Computed values

* TiIr3Al2 in P-3m1: r2SCAN ρ$_{calc}$ 13.39 g/cm3, energy relative to competing phases 60 meV atom⁻¹, cohesive energy 6.54 eV per atom, N(E$_F$) 0.34 per eV per atom
* LaMg$_3$Ru in P2$_1$/m, (001) surface plane: BEEF-vdW, on RPBE's structures adsorption energy ΔE$_{ads}$ of OH calculated with the BEEF-vdW functional -1.92 eV, adsorption energy ΔE_Cl calculated with the BEEF-vdW functional -2.34 eV, chlorine adsorption energy minus OH adsorption energy calculated with the BEEF-vdW functional -0.41 eV